First-principles data

an isolated pair of neutral Cu and W atoms, lowest electronic state found, relative to the separate atoms
functional: scalar-relativistic MP2
remark: not checked against measurements; lacks spin-orbit coupling, which matters here
interatomic potential at 1.1 Å: 87.71 eV
interatomic potential at 1.2 Å: 53.25 eV
interatomic potential at 1.3 Å: 32.36 eV
interatomic potential at 1.4 Å: 19.68 eV
interatomic potential at 1.5 Å: 11.82 eV
interatomic potential at 1.6 Å: 6.784 eV

a-In-Zn-O (cation ratio In:Zn = 1:1), In atom (neighbours O at 2.14, 2.22, 2.23, 2.24, 2.26 and 2.29 Å; nearest metal Zn at 2.91 Å; 4.82 Å from the defect) at an O vacancy (charge +1; the missing O was bonded to 1 In and 2 Zn; nearest metals Zn at 1.7 Å, Zn at 1.9 Å, In at 2.4 Å, In at 3.4 Å and Zn at 3.6 Å)
functional: LAK on r2SCAN geometries
remark: a learned potential made the glass; it may ionize in a larger cell; this form is never the stable one in HSE06
s-orbital spin population in the atom's PAW sphere: 0.003 electrons
l = 1 projected spin population in the atom's PAW augmentation sphere: 0.000 electrons
local d spin magnetization in the PAW sphere: 0.000 electrons